Compound; Case; Theory; Remark; Result
a-InZnO (In:Zn = 1:5); "Zn atom (bonded to 5 O; 3.70 Å from the defect) at interstitial H (charge +1; as a hydroxyl; nearest metals Zn at 2.2 Å, Zn at 2.3 Å, Zn at 2.5 Å, Zn at 2.8 Å and Zn at 2.9 Å)"; LAK on r2SCAN geometries; "such values missed their lab check; a learned potential made the glass"; ⁶⁷Zn NMR quadrupolar coupling parameter C_Q 24.7 MHz
a-GaZnO (Ga:Zn = 1:2); "Zn atom (bonded to 4 O; 3.60 Å from the defect) at an O vacancy (charge +2; the missing O was bonded to 2 Ga and 1 Zn; nearest metals Zn at 2.8 Å, Ga at 2.9 Å, Ga at 3.0 Å, Zn at 3.0 Å and Ga at 3.3 Å)"; LAK on r2SCAN geometries; "such values missed their lab check; a learned potential made the glass; includes a lasting rearrangement of the glass; the sign means little, as η is near 1"; ⁶⁷Zn NMR quadrupolar coupling parameter C_Q -20.3 MHz
a-In–Ga–Zn–O with cation ratio In:Ga:Zn = 1:2:1; Zn atom (bonded to 4 O at 1.95 to 2.07 Å), non-defective cell, melt-quench realization 5; r2SCAN with semicore states; "such values missed their lab check; a learned potential made the glass"; ⁶⁷Zn NMR quadrupolar coupling parameter C_Q -21.0 MHz
a-InZnO (In:Zn = 1:2); "Zn atom (bonded to 4 O; to 5 O without the defect; 3.25 Å from the defect) at interstitial H (charge -1; as a hydroxyl; nearest metals Zn at 2.7 Å, In at 2.7 Å, Zn at 2.8 Å, Zn at 3.1 Å and Zn at 3.1 Å)"; HSE06 on r2SCAN geometries; "such values missed their lab check; a learned potential made the glass; it may ionize in a larger cell; metals trap two of the electrons, and in HSE06 such forms are almost never as stable as charge +1; includes a lasting rearrangement of the glass"; ⁶⁷Zn NMR quadrupolar coupling parameter C_Q 34.7 MHz
a-In–Ga–Zn–O with cation ratio In:Ga:Zn = 1:4:1; Zn atom (bonded to 5 O at 1.96 to 2.26 Å), non-defective cell, melt-quench realization 8; LAK on r2SCAN geometries; "such values missed their lab check; a learned potential made the glass"; ⁶⁷Zn NMR quadrupolar coupling parameter C_Q -29.0 MHz
a-In–Ga–Zn–O with cation ratio In:Ga:Zn = 3:2:1; Zn atom (bonded to 5 O at 1.93 to 2.37 Å), non-defective cell, melt-quench realization 6; LAK on r2SCAN geometries; "such values missed their lab check; a learned potential made the glass"; ⁶⁷Zn NMR quadrupolar coupling parameter C_Q 31.2 MHz
a-InZnO (In:Zn = 2:1); Zn atom (bonded to 4 O at 1.93 to 2.07 Å), non-defective cell, melt-quench realization 3; r2SCAN with semicore states; "such values missed their lab check; a learned potential made the glass"; ⁶⁷Zn NMR quadrupolar coupling parameter C_Q 27.1 MHz
a-In–Ga–Zn–O with cation ratio In:Ga:Zn = 5:1:6; Zn atom (bonded to 4 O at 1.98 to 2.05 Å), non-defective cell, melt-quench realization 7; LAK on r2SCAN geometries; "such values missed their lab check; a learned potential made the glass; the sign means little, as η is near 1"; ⁶⁷Zn NMR quadrupolar coupling parameter C_Q 14.0 MHz
a-In–Ga–Zn–O with cation ratio In:Ga:Zn = 1:1:4; "Zn atom (bonded to 3 O and 1 H; to 4 O without the defect; 1.81 Å from the defect) (the lower in coupling of 2 such) at an O vacancy holding one H (charge +1; as H on metal; the missing O was bonded to 1 In and 3 Zn; nearest metals Zn at 1.8 Å, Zn at 1.8 Å, Zn at 2.0 Å, In at 2.4 Å and Ga at 3.6 Å)"; LAK on r2SCAN geometries; "such values missed their lab check; a learned potential made the glass"; ⁶⁷Zn NMR quadrupolar coupling parameter C_Q -33.9 MHz
a-InZnO (In:Zn = 1:3); "Zn atom (bonded to 4 O; 3.07 Å from the defect) at an O vacancy with one H 3.4 Å away (charge -1; as H on metal; the missing O was bonded to 3 In and 1 Zn; the metals nearest to the vacant site are In at 1.7 Å, Zn at 2.0 Å, Zn at 2.2 Å, Zn at 2.7 Å and Zn at 3.0 Å)"; HSE06 on r2SCAN geometries; "such values missed their lab check; a learned potential made the glass; it may ionize in a larger cell; metals trap two of the electrons, and in HSE06 such forms are almost never as stable as charge +1"; ⁶⁷Zn NMR quadrupolar coupling parameter C_Q 12.2 MHz
a-In–Ga–Zn–O with cation ratio In:Ga:Zn = 2:1:2; "Zn atom (bonded to 4 O; 3.35 Å from the defect) at interstitial H (charge +1; as a hydroxyl; nearest metals In at 2.5 Å, In at 2.5 Å, In at 2.7 Å, Zn at 3.0 Å and In at 3.3 Å)"; LAK on r2SCAN geometries; "such values missed their lab check; a learned potential made the glass"; ⁶⁷Zn NMR quadrupolar coupling parameter C_Q 18.0 MHz
a-GaZnO (Ga:Zn = 1:1); "Zn atom (bonded to 4 O and 1 H; to 4 O without the defect; 2.09 Å from the defect) at interstitial H (charge -1; as H on metal; nearest metals Ga at 1.6 Å, Zn at 2.1 Å, Ga at 2.9 Å, Zn at 3.0 Å and Zn at 3.3 Å)"; HSE06 on r2SCAN geometries; "such values missed their lab check; a learned potential made the glass; usually not the lowest form at this charge"; ⁶⁷Zn NMR quadrupolar coupling parameter C_Q -22.3 MHz
a-GaZnO (Ga:Zn = 2:1); "Zn atom (bonded to 4 O; to 5 O without the defect; 2.33 Å from the defect) at an O vacancy (charge 0; the missing O was bonded to 2 Ga and 2 Zn; nearest metals Zn at 2.1 Å, Ga at 2.2 Å, Ga at 2.2 Å, Zn at 2.3 Å and Ga at 3.5 Å)"; r²SCAN; "such values missed their lab check; a learned potential made the glass"; "⁶⁷Zn NMR quadrupolar coupling parameter C_Q -24.0 MHz; electric field gradient asymmetry parameter 0.12"
a-In–Ga–Zn–O with cation ratio In:Ga:Zn = 1:3:6; "Zn atom (bonded to 4 O; 1.91 Å from the defect) at an O vacancy with one H 3.6 Å away (charge -1; as H on metal; the missing O was bonded to 4 Zn; the metals nearest to the vacant site are Zn at 1.6 Å, In at 1.6 Å, Zn at 1.9 Å, Zn at 3.3 Å and Zn at 3.5 Å)"; r²SCAN; "such values missed their lab check; a learned potential made the glass; metals trap two of the electrons, and in HSE06 such forms are almost never as stable as charge +1; the sign means little, as η is near 1"; "⁶⁷Zn NMR quadrupolar coupling parameter C_Q -20.3 MHz; electric field gradient asymmetry parameter 0.95"
a-In–Ga–Zn–O with cation ratio In:Ga:Zn = 2:1:3; Zn atom (bonded to 5 O at 1.95 to 2.14 Å), non-defective cell, melt-quench realization 6; r2SCAN with semicore states; "such values missed their lab check; a learned potential made the glass"; ⁶⁷Zn NMR quadrupolar coupling parameter C_Q 9.7 MHz
a-GaZnO (Ga:Zn = 5:1); Zn atom (bonded to 5 O at 1.95 to 2.27 Å), non-defective cell, melt-quench realization 6; LAK on r2SCAN geometries; "such values missed their lab check; a learned potential made the glass"; ⁶⁷Zn NMR quadrupolar coupling parameter C_Q 32.3 MHz
a-In–Ga–Zn–O with cation ratio In:Ga:Zn = 3:1:1; Zn atom (bonded to 4 O at 1.87 to 2.05 Å), non-defective cell, melt-quench realization 7; LAK on r2SCAN geometries; "such values missed their lab check; a learned potential made the glass"; ⁶⁷Zn NMR quadrupolar coupling parameter C_Q -27.2 MHz
a-In–Ga–Zn–O with cation ratio In:Ga:Zn = 2:3:1; "Zn atom (bonded to 5 O; 3.76 Å from the defect) at an O vacancy (charge +2; the missing O was bonded to 2 In, 1 Ga and 1 Zn; nearest metals In at 2.3 Å, In at 2.6 Å, Zn at 2.7 Å, Ga at 2.7 Å and In at 3.4 Å)"; r²SCAN; "such values missed their lab check; a learned potential made the glass"; "⁶⁷Zn NMR quadrupolar coupling parameter C_Q 27.0 MHz; electric field gradient asymmetry parameter 0.87"
a-In–Ga–Zn–O with cation ratio In:Ga:Zn = 1:1:2; "Zn atom (neighbours O at 1.97, 1.99 and 2.01 Å; H at 1.70 Å; nearest metal Zn at 2.60 Å; 1.7 Å from the defect) at an O vacancy with one H 4.8 Å away (charge -1; as H on metal; the missing O was bonded to 1 In and 2 Zn; the metals nearest to the vacant site are In at 1.4 Å, Zn at 2.0 Å, Zn at 2.5 Å, Zn at 3.1 Å and Zn at 3.3 Å)"; r²SCAN; "such values missed their lab check; a learned potential made the glass; metals trap two of the electrons, and in HSE06 such forms are almost never as stable as charge +1"; "⁶⁷Zn NMR quadrupolar coupling parameter C_Q -20.8 MHz; electric field gradient asymmetry parameter 0.59"
a-GaZnO (Ga:Zn = 1:5); Zn atom (bonded to 4 O at 1.93 to 2.06 Å), non-defective cell, melt-quench realization 5; LAK on r2SCAN geometries; "such values missed their lab check; a learned potential made the glass"; ⁶⁷Zn NMR quadrupolar coupling parameter C_Q 14.0 MHz
a-In–Ga–Zn–O with cation ratio In:Ga:Zn = 1:3:2; "Zn atom (bonded to 4 O; 3.99 Å from the defect) at an O vacancy with one H 2.6 Å away (charge -1; as H on metal; the missing O was bonded to 1 Ga and 3 Zn; the metals nearest to the vacant site are Ga at 1.5 Å, Zn at 1.7 Å, Zn at 1.8 Å, Zn at 3.0 Å and Ga at 3.3 Å)"; LAK on r2SCAN geometries; "such values missed their lab check; a learned potential made the glass; metals trap two of the electrons, and in HSE06 such forms are almost never as stable as charge +1"; ⁶⁷Zn NMR quadrupolar coupling parameter C_Q 24.0 MHz
a-InZnO (In:Zn = 1:1); "Zn atom (bonded to 4 O; 3.56 Å from the defect) at interstitial H (charge -1; as H on metal; nearest metals In at 1.8 Å, In at 1.9 Å, Zn at 2.9 Å, Zn at 3.0 Å and Zn at 3.2 Å)"; HSE06 on r2SCAN geometries; "such values missed their lab check; a learned potential made the glass; usually not the lowest form at this charge"; ⁶⁷Zn NMR quadrupolar coupling parameter C_Q 23.8 MHz